DFT results

[PBEsol] Rb4HCl2Br in P2/m, No. 10, uniaxially strained by +1% along [100]: energy relative to the unstrained cell = 0.170 meV/atom, uniaxial stress, positive in tension = 0.157 GPa